compound, symmetry, system, theory, remark, result
ordered Mg0.25Cd0.25Zn0.5Te, I-4, -, DFT-r2SCAN, -, electronic dielectric permittivity ε_el (r2SCAN meta-GGA) 6.92
Ca4Al6O12Te, I-43m, -, "TDDFT on the F centre (PBE0, in an embedded cluster)", -, band-averaged optical absorption energy of the F centre calculated with TD-DFT 2.42 eV; TD-DFT energy of the lowest component of the F-centre absorption band 2.417 eV; TD-DFT splitting of the F-centre absorption band 0.00 eV
Lu3SbO7, Cmcm, -, derived from a search for surface states (r2SCAN), -, surface-to-bulk band gap ratio (semilocal DFT) 72 %
ZrPd6Zn, P4/mmm, "(101)-oriented surface, sites: 2", "RPA, on RPBE's structures", -, RPA adsorption energy of CO -1.45 eV
BaMg9In3, C2/m, -, DFT-r2SCAN, -, K_0 39 GPa
CaTi2SnO6, Pmc21, -, DFT-r2SCAN, -, formation energy per atom -2.94 eV atom⁻¹
Ti3GeO8, C222, -, "the study of doping limits (r2SCAN, against HSE06's band edges)", -, n-type Fermi-level limit below E_C -0.09 eV; p-type Fermi-level pinning energy above the valence-band maximum 1.77 eV
YAg6Si2, P4/mmm, -, DFT-r2SCAN, -, calculated band-gap energy 0.00 eV
La17Sc6RuO36, P1, -, DFT-r2SCAN, the magnetic order is undecided, total magnetic moment per atom 0.08 μB/atom
Rb2VO3, Cmce, -, DFT-HSE06, -, calculated band-gap energy 2.76 eV
Ba2Zn(PO4)2, C2/m, -, DFT-HSE06, -, "calculated smallest direct band-gap energy E_g,dir 5.70 eV; calculated band gap with SOC 5.42 eV"
B20 RuSi, -, (201)-oriented surface, DFT-r2SCAN, -, surface energy per unit area 2.33 J/m2
Cr4Sn3Sb(PO4)8, Cm, -, r2SCAN+U, the magnetic order is undecided, total magnetic moment per atom 0.31 μB/atom
HP-LaPtSn, -, -, r2SCAN+rVV10, -, K_0 106 GPa
Ba16Cu15AuO24, Cm, -, r2SCANh, -, formation energy per atom -1.85 eV atom⁻¹
Cu2HgGeSeS3, Cm, -, DFT-r2SCAN, -, mass density 5.78 g/cc; ΔE vs. competing phases 25 meV per atom; E_coh 3.29 eV atom⁻¹